First-principles data

HSE06@PBE gives KLiPb2Cl6 (space group P4/mmm) a theoretical bandgap energy of 2.03 eV.
CHGNet 0.3.0 (machine-learned potential) gives indium aluminum antimonide (InAlSb₂) (space group P3m1, trigonal) a V/N of 33.2 Å³/atom.
GLLB-SC predicts that gallium aluminum nitride (GaAl₂N₃) (space group P3m1, trigonal) (-0.75% (101̄0) biaxial strain) has a CBM effective mass of 0.27 m_e.
r2SCAN gives WSe3 (space group P4/nmm) a V/N of 35.1 Å³/atom.
AM05 predicts that tetragonal CsO₂ (+2% (001) biaxial strain) has an average DOS within approximately ±0.2 eV of the Fermi level of 2.326 states/eV per atom, a mean Fermi speed of 0.905 10⁵ m/s, an E_strain of 1.539 meV/atom and a half-trace of the in-plane stress tensor (compression negative) of 0.761 GPa.
r2SCAN predicts that sodium platinum antimonide (NaPt₄Sb₂) (space group R3̄m, rhombohedral) (remark: doubtful) has an average DOS within approximately ±0.2 eV of the Fermi level of 0.503 states/eV per atom.
PBEsol gives the Ag-Co compound AgCo (space group P6̄m2, hexagonal) (same cell size and shape as RhCo) a net magnetic moment μ of 0.81 μB per atom.
PBEsol predicts that titanium oxide (TiO₂) (space group P4₂/nmc, tetragonal) (under 16 GPa) has a hole effective mass (harmonic mean over directions) of 0.998 m_e. Measurements on TiO2 (anatase, I41/amd) at ambient pressure find a hole mass of 0.8 m_e.